- bare Mo(110) as against amorphous HfO<sub>2</sub> with 6.7 × 10¹⁴ OH/cm², initial uptake of (cyclopentadienyl)indium with no inhibitor, precursor at 10 Pa: transition-state theory on optB88-vdW//r²SCAN+rVV10 (no better than guessing on published processes) (remark: r2SCAN+rVV10 missed its lab check on sticking probabilities; first steps on ideal surfaces, not a film's selectivity; one patch of a glass that a learned potential made; this approach missed its lab check on selectivity; uptake on Mo(110) may be too high) log10 of the uptake rate on Mo(110) over that on HfO2 (350 °C) 2.6